{"compound": "TlCuF6 (thallium copper fluoride)", "space_group": "Fm-3m", "method": "the RPA on the rivals' mixture (on r2SCAN's orbitals)", "energy above the rivals' mixture by the RPA [meV per atom]": 70}